Task: estimate the optB88-vdW result for AgCu5Sn2 in Pm (+2% biaxial strain in the (100) plane).
Answer: mean density of states in a window of roughly ±0.4 eV centred on EF 0.258 states/eV per atom